formula  space group  method  bulk modulus [GPa]
Ni₄P₃S₅  R3, no. 146  r²SCAN  108
ErFeC2  Amm2  r²SCAN  163